First-principles data

brookite titania by PBEsol0 => computed band gap Eg 4.54 eV; vs lab value: band gap 3.3 eV (brookite, approximate value)
β-cesium chloride by WC => computed band gap Eg 4.99 eV; vs lab value: CsCl (CsCl type, Pm-3m): band gap 8.3 eV (mostly low-temperature values)